First-principles data

tetragonal Y2AsSe(001) (P4/mmm, tetragonal) by RPBE -> adsorption energy of O by RPBE -0.58 eV